Simulation summary

crystal; space group; system; theory; calculated E_g (direct) [eV]
AgCNSe; Pnnm; -; HSE06; 3.106
Mg2Hg2STe3; R3m; on the lattice of Cd2Hg2STe3; HSE06; 0.173